First-principles data

At the r2SCAN level, TiTaZn2 (space group P4/mmm) shows a magnitude of the Ta quadrupole coupling constant of 1543 MHz, a maximum tantalum nuclear quadrupole resonance (NQR) frequency of 331 MHz, a main component V<sub>zz</sub> of the EFG tensor at Zn of -4.65 ×10²¹ V/m², an EFG asymmetry parameter η at the Zn site of 0.00, a magnitude of the Zn quadrupole coupling constant of 13.7 MHz and a maximum zinc nuclear quadrupole resonance (NQR) frequency of 4.11 MHz.

At the r2SCAN+rVV10 level, monoclinic Ag<sub>2</sub>TeS (space group Cm) shows a magnitude of the S quadrupole coupling constant of 26.9 MHz and a maximum sulfur nuclear quadrupole resonance (NQR) frequency of 13.5 MHz.

At the r2SCAN level, tetragonal YRhCuGe<sub>2</sub> (space group I-4m2) shows a magnitude of the Cu quadrupole coupling constant of 10.1 MHz, a maximum copper nuclear quadrupole resonance (NQR) frequency of 5.07 MHz, a main component V<sub>zz</sub> of the EFG tensor at Ge of 5.73 ×10²¹ V/m², an EFG asymmetry parameter η at the Ge site of 0.88, a magnitude of the Ge quadrupole coupling constant of 27.1 MHz and a maximum germanium nuclear quadrupole resonance (NQR) frequency of 4.23 MHz.

At the r2SCAN level, rhombohedral MgTi<sub>6</sub>Pd<sub>12</sub> (space group R-3) shows a magnitude of the Ti quadrupole coupling constant of 2.61 MHz and a maximum titanium nuclear quadrupole resonance (NQR) frequency of 0.515 MHz.